DFT results

PBEsol predicts that Cs3NaTe in Pm-3m has a polycrystalline shear modulus in the Voigt-Reuss-Hill approximation of 3.08 GPa, a Hill Young's modulus E$_{H}$ of 7.97 GPa, an elastic modulus C$_{11}$ of 17.09 GPa, an elastic modulus C$_{12}$ of 1.06 GPa and an elastic modulus C$_{44}$ of 1.41 GPa. PET-OMAD-S (machine-learned potential) predicts that orthorhombic ordered Sc$_{0.8}$Al$_{0.2}$N in Immm, #71 has a polycrystalline shear modulus in the Voigt-Reuss-Hill approximation of 159.2 GPa, a Hill Young's modulus E$_{H}$ of 381.3 GPa, a Poisson's ratio (Hill) of 0.197, a speed of sound (longitudinal, polycrystalline) of 9.874 km s⁻¹, a polycrystalline transverse sound velocity of 6.064 km s⁻¹ and a θ$_{D}$ from the mean sound velocity of 906.6 K. Stillinger-Weber (force field) predicts that tetragonal Cd$_{4}$S$_{2}$SeTe in I$\bar{4}$2m, #121 has a polycrystalline shear modulus in the Voigt-Reuss-Hill approximation of 31.55 GPa, a Hill Young's modulus E$_{H}$ of 79.22 GPa, an elastic modulus C$_{11}$ of 88.49 GPa, an elastic modulus C$_{12}$ of 36.32 GPa, an elastic modulus C$_{13}$ of 37.10 GPa and an elastic modulus C$_{33}$ of 88.20 GPa. SevenNet-l3i5 (machine-learned potential) gives orthorhombic TaW$_{3}$N$_{4}$ in Cmm2, #35 a polycrystalline shear modulus in the Voigt-Reuss-Hill approximation of 99.86 GPa, a Hill Young's modulus E$_{H}$ of 276.0 GPa, a Poisson's ratio (Hill) of 0.382, a speed of sound (longitudinal, polycrystalline) of 5.779 km s⁻¹, a polycrystalline transverse sound velocity of 2.526 km s⁻¹ and a θ$_{D}$ from the mean sound velocity of 388.3 K. PBEsol gives rhombohedral HgZn$_{4}$STe$_{4}$ in R3m, #160 a polycrystalline shear modulus in the Voigt-Reuss-Hill approximation of 20.83 GPa, a Hill Young's modulus E$_{H}$ of 54.95 GPa, an elastic modulus C$_{11}$ of 79.65 GPa, an elastic modulus C$_{12}$ of 35.28 GPa, an elastic modulus C$_{13}$ of 32.42 GPa and an elastic modulus C$_{33}$ of 96.41 GPa. PBEsol gives orthorhombic In$_{3}$GaAs$_{2}$Bi$_{2}$ in Pmm2, #25 a polycrystalline shear modulus in the Voigt-Reuss-Hill approximation of 19.15 GPa, a Hill Young's modulus E$_{H}$ of 50.36 GPa, a Poisson's ratio (Hill) of 0.315, a speed of sound (longitudinal, polycrystalline) of 3.298 km s⁻¹, a polycrystalline transverse sound velocity of 1.714 km s⁻¹ and a θ$_{D}$ from the mean sound velocity of 181.3 K. PET-OMAD-S (machine-learned potential) gives trigonal CdMg$_{5}$S$_{5}$Se in P3m1, #156 a polycrystalline shear modulus in the Voigt-Reuss-Hill approximation of 15.51 GPa, a Hill Young's modulus E$_{H}$ of 42.52 GPa, an elastic modulus C$_{11}$ of 77.81 GPa, an elastic modulus C$_{12}$ of 47.33 GPa, an elastic modulus C$_{13}$ of 39.45 GPa and an elastic modulus C$_{33}$ of 84.11 GPa. MACE-MPA-0 (machine-learned potential) gives hexagonal ZrCu$_{2}$Ga in P6$_{3}$/mmc, #194 a polycrystalline shear modulus in the Voigt-Reuss-Hill approximation of 53.44 GPa, a Hill Young's modulus E$_{H}$ of 141.1 GPa, an elastic modulus C$_{11}$ of 199.3 GPa, an elastic modulus C$_{12}$ of 117.0 GPa, an elastic modulus C$_{13}$ of 78.20 GPa and an elastic modulus C$_{33}$ of 230.2 GPa. PBEsol predicts that orthorhombic Bi$_{2}$SeO$_{6}$ in Ccce, #68 has a polycrystalline shear modulus in the Voigt-Reuss-Hill approximation of 43.71 GPa, a Hill Young's modulus E$_{H}$ of 116.3 GPa, a Poisson's ratio (Hill) of 0.330, a speed of sound (longitudinal, polycrystalline) of 4.663 km s⁻¹ and a polycrystalline transverse sound velocity of 2.348 km s⁻¹. MACE-MPA-0+D3(BJ) (machine-learned potential) gives KNaBa2Br6 in R3 a polycrystalline shear modulus in the Voigt-Reuss-Hill approximation of 3.92 GPa, a Hill Young's modulus E$_{H}$ of 10.76 GPa, an elastic modulus C$_{11}$ of 22.95 GPa, an elastic modulus C$_{12}$ of 14.22 GPa, an elastic modulus C$_{13}$ of 10.49 GPa and an elastic modulus C$_{33}$ of 14.55 GPa. PET-OMat-S (machine-learned potential) predicts that B6As3PSb2 in P1 has a polycrystalline shear modulus in the Voigt-Reuss-Hill approximation of 102.6 GPa, a Hill Young's modulus E$_{H}$ of 238.3 GPa, a highest zone-center phonon frequency of the computed cell of 713.6 cm^-1, a ΔH$_{mix}$ relative to B$_{3}$As$_{2}$Sb (Imm2) and B$_{3}$P$_{2}$Sb (Imm2) of 3.357 meV per atom, a Poisson's ratio (Hill) of 0.161 and a H$_{V}$ (empirical estimate) of 15.50 GPa. PET-MAD-S 1.6 (machine-learned potential) gives trigonal Ga$_{2}$Al$_{2}$PBi$_{3}$ in P3m1, #156 a polycrystalline shear modulus in the Voigt-Reuss-Hill approximation of 27.25 GPa, a Hill Young's modulus E$_{H}$ of 69.07 GPa, an elastic modulus C$_{11}$ of 86.84 GPa, an elastic modulus C$_{12}$ of 34.47 GPa, an elastic modulus C$_{13}$ of 24.49 GPa and an elastic modulus C$_{33}$ of 105.0 GPa. MACE-MPA-0 (machine-learned potential) gives rhombohedral Hg$_{4}$ZnS$_{4}$Se in R3m, #160 a polycrystalline shear modulus in the Voigt-Reuss-Hill approximation of 16.29 GPa, a Hill Young's modulus E$_{H}$ of 44.07 GPa, an elastic modulus C$_{11}$ of 75.84 GPa, an elastic modulus C$_{12}$ of 37.21 GPa, an elastic modulus C$_{13}$ of 33.42 GPa and an elastic modulus C$_{33}$ of 88.70 GPa. PBEsol gives CsRbLiRhBr6 in P3m1 a polycrystalline shear modulus in the Voigt-Reuss-Hill approximation of 5.39 GPa, a Hill Young's modulus E$_{H}$ of 14.01 GPa, a highest zone-center phonon frequency of the computed cell of 289.6 cm^-1, a ΔH$_{mix}$ relative to Rb$_{2}$LiRhBr$_{6}$ (P$\bar{3}$m1) and Cs$_{2}$LiRhBr$_{6}$ (P$\bar{3}$m1) of 0.618 meV per atom and a Poisson's ratio (Hill) of 0.299. PET-MAD-S 1.6 (machine-learned potential) gives monoclinic Cs$_{3}$RbAu$_{2}$AsP in Pm, #6 a polycrystalline shear modulus in the Voigt-Reuss-Hill approximation of 6.41 GPa, a Hill Young's modulus E$_{H}$ of 17.19 GPa, a Poisson's ratio (Hill) of 0.341, a speed of sound (longitudinal, polycrystalline) of 2.141 km s⁻¹, a polycrystalline transverse sound velocity of 1.051 km s⁻¹ and a θ$_{D}$ from the mean sound velocity of 107.2 K. PET-MAD-S 1.6 (machine-learned potential) predicts that rhombohedral RaBaSe$_{2}$ in R$\bar{3}$m, #166 has a polycrystalline shear modulus in the Voigt-Reuss-Hill approximation of 22.93 GPa, a Hill Young's modulus E$_{H}$ of 56.47 GPa, an elastic modulus C$_{11}$ of 63.20 GPa, an elastic modulus C$_{12}$ of 17.52 GPa, an elastic modulus C$_{13}$ of 24.23 GPa and an elastic modulus C$_{33}$ of 57.24 GPa.